DFT results

According to PET-OMat-S (machine-learned potential), the (001) surface of AuAg3 (space group Pmmn) (14.9 Å film) has a surface energy of 0.73 J m-2. According to PBEsol, the (010) face of WMoSi4 (space group Cmmm) (11.7 Å film) has a surface energy of 2.72 J m-2. At the LDA level, the (010) face of MnFe3 (space group C2/m) (4.8 Å film) (remark: doubtful) shows an avg. NN distance rNN of 2.274 Å, a film thickness measured between the outermost atomic centers of 3.291 Å and a separation of the closest pair of atoms of 2.257 Å. At the r2SCAN level, Nb substituting for Ta in BaTaS3 (space group P63/mmc) (25% Nb) shows a cell length a of 6.923 Å, a lattice constant c of 5.706 Å, an average of the 6 shortest interatomic distances from the doping site of 2.500 Å and a relative change in volume per atom of 0.082 %. According to revPBE, In2Al8P5Sb5 (space group Cm) (remark: doubtful: it includes the strain energy of another functional's geometry) has a ΔEf of -0.30 eV/atom. At the WC level, the (010) face of HfWO4 (space group Pmmm) (3.4 Å film) shows an E_vac − EF of 4.52 eV. At the PET-MAD-S 1.6+D3(BJ) (machine-learned potential) level, the (100) surface of Na2PdAs2 (space group Cmcm) (6.0 Å film) shows a surface energy of 0.43 J m-2. According to HSE06@PBE, Sr2ZrPbO6 (space group P4/mbm) has a calculated VBM–CBM gap of 2.11 eV.